Simulation summary

At the DFT-r2SCAN level, Mo3WRh8 in Cm, #8 shows a mean distance from Mo to its 12 nearest neighbours of 2.717 Å and a mean distance from W to its 12 nearest neighbours of 2.716 Å.